Simulation summary

CaSi<sub>2</sub> (space group R-3m), 0.2 at.% excess Ca / RPBE + dilute-defect thermodynamics (remark: the same calculation in r2SCAN missed its lab check on diffusion in compounds; a lower path may exist) / effective activation energy of Ca vacancy diffusion along the c axis at 300 °C (formation + migration): 7.12 eV / effective activation energy of Si vacancy diffusion along the c axis at 300 °C (formation + migration): 4.59 eV / effective E<sub>a</sub> of diffusion by the divacancy mechanism at 300 °C, c direction, sum of formation and migration energies: 5.26 eV / apparent activation energy for diffusion parallel to c by the Ca interstitial mechanism at 300 °C, formation and migration energies combined: 4.53 eV